First-principles data

C5H12N2O (space group C2/c, monoclinic) was studied in r²SCAN+rVV10, where its N 2p orbital occupancy per atom equals 3.2 and its mean energy of the filled nitrogen 2p states measured from the valence band edge equals -4.24 eV.
Sc4Co2Au (space group R-3m, rhombohedral) was studied in DFT-r2SCAN, where its Sc 3d orbital occupancy per atom equals 1.9, its band center ε_3d − EF of occupied Sc states equals -1.56 eV, its Co 3d orbital occupancy per atom equals 7.9, its band center ε_3d − EF of occupied Co states equals -1.72 eV, its Au 5d orbital occupancy per atom equals 9.5 and its band center ε_5d − EF of occupied Au states equals -5.58 eV.
Within DFT-r2SCAN, CrCo2ZnN (space group P4/mmm) is found to have a Cr 3d orbital occupancy per atom of 5.1, a band center ε_3d − EF of occupied Cr states of -2.52 eV, a Co 3d orbital occupancy per atom of 7.8, a band center ε_3d − EF of occupied Co states of -2.13 eV, a Zn 3d orbital occupancy per atom of 10 and a band center ε_3d − EF of occupied Zn states of -7.45 eV.
Within DFT-r2SCAN, V4SnC2S (space group P-6m2, hexagonal) is found to have a C 2p orbital occupancy per atom of 3.4, a band center ε_2p − EF of occupied C states of -4.57 eV, a S 3p orbital occupancy per atom of 4.6 and a band center ε_3p − EF of occupied S states of -5.75 eV.
TaNb6In (space group Pm-3, cubic) was studied in DFT-r2SCAN, where its In 5p orbital occupancy per atom equals 2.4 and its band center ε_5p − EF of occupied In states equals -2.40 eV.
Within DFT-r2SCAN, Li6HfTi2N6 (space group P-3, trigonal) is found to have a Hf 5d orbital occupancy per atom of 2.1, a mean energy of the filled hafnium 5d states measured from the valence band edge of -3.17 eV, a Ti 3d orbital occupancy per atom of 2.2, a mean energy of the filled titanium 3d states measured from the valence band edge of -2.79 eV, a N 2p orbital occupancy per atom of 4.5 and a mean energy of the filled nitrogen 2p states measured from the valence band edge of -2.40 eV.
β-TiCu4 was studied in DFT-r2SCAN, where its Ti 3d orbital occupancy per atom equals 3.1, its band center ε_3d − EF of occupied Ti states equals -2.24 eV, its Cu 3d orbital occupancy per atom equals 9.7 and its band center ε_3d − EF of occupied Cu states equals -3.42 eV.
Within DFT-r2SCAN, BaNd2Ti3O10 (space group Cmcm, orthorhombic) is found to have an O 2p orbital occupancy per atom of 4.9 and a mean energy of the filled oxygen 2p states measured from the valence band edge of -2.13 eV.
Ba2Pd3Ga4Sn (space group P-4m2) was studied in DFT-r2SCAN, where its Ga 4p orbital occupancy per atom equals 2.2, its band center ε_4p − EF of occupied Ga states equals -2.70 eV, its Sn 5s orbital occupancy per atom equals 1.3, its band center ε_5s − EF of occupied Sn states equals -7.62 eV, its Sn 5p orbital occupancy per atom equals 2.8 and its band center ε_5p − EF of occupied Sn states equals -3.31 eV.
SrRh6SiBi3 (space group P-6m2, hexagonal) was studied in DFT-r2SCAN, where its Rh 4d orbital occupancy per atom equals 8.5, its band center ε_4d − EF of occupied Rh states equals -2.56 eV, its Si 3p orbital occupancy per atom equals 2.6, its band center ε_3p − EF of occupied Si states equals -4.58 eV, its Bi 6s orbital occupancy per atom equals 1.7 and its band center ε_6s − EF of occupied Bi states equals -11.93 eV.
SrLa2IrO6 (space group P21/c) was studied in DFT-r2SCAN, where its La 5d orbital occupancy per atom equals 1.2, its mean energy of the filled lanthanum 5d states measured from the valence band edge equals -3.98 eV, its La 4f orbital occupancy per atom equals 0.2, its mean energy of the filled lanthanum 4f states measured from the valence band edge equals -2.96 eV, its Ir 5d orbital occupancy per atom equals 6.7 and its mean energy of the filled iridium 5d states measured from the valence band edge equals -3.36 eV.
RbSb3Se5 (space group P2_1/c, monoclinic) was studied in r²SCAN+rVV10, where its Rb 4p orbital occupancy per atom equals 6.0, its mean energy of the filled rubidium 4p states measured from the valence band edge equals -10.73 eV, its Sb 5s orbital occupancy per atom equals 1.8, its mean energy of the filled antimony 5s states measured from the valence band edge equals -8.51 eV, its Sb 5p orbital occupancy per atom equals 2.6 and its Se 4p orbital occupancy per atom equals 4.5.
C14H10N6O4Zn (space group Cc, monoclinic) was studied in r²SCAN+rVV10, where its N 2p orbital occupancy per atom equals 3.3, its mean energy of the filled nitrogen 2p states measured from the valence band edge equals -4.91 eV, its H 1s orbital occupancy per atom equals 0.7 and its mean energy of the filled hydrogen 1s states measured from the valence band edge equals -5.87 eV.
Within r²SCAN+rVV10, C16H12N8PdPtS4 (space group C2/m, monoclinic) is found to have a N 2p orbital occupancy per atom of 3.3, a mean energy of the filled nitrogen 2p states measured from the valence band edge of -5.44 eV, a H 1s orbital occupancy per atom of 0.6, a mean energy of the filled hydrogen 1s states measured from the valence band edge of -7.41 eV, a S 3p orbital occupancy per atom of 4.2 and a mean energy of the filled sulfur 3p states measured from the valence band edge of -3.28 eV.
Within DFT-r2SCAN, SrCa12Ag6 (space group Im-3, cubic) is found to have an Ag 4d orbital occupancy per atom of 9.9 and a band center ε_4d − EF of occupied Ag states of -5.16 eV.
Ba4Au2Bi5 (space group P2/m, monoclinic) was studied in r²SCAN+rVV10, where its Ba 5p orbital occupancy per atom equals 6.0, its band center ε_5p − EF of occupied Ba states equals -14.01 eV, its Au 5d orbital occupancy per atom equals 9.8, its band center ε_5d − EF of occupied Au states equals -4.49 eV, its Bi 6s orbital occupancy per atom equals 1.9 and its band center ε_6s − EF of occupied Bi states equals -10.69 eV.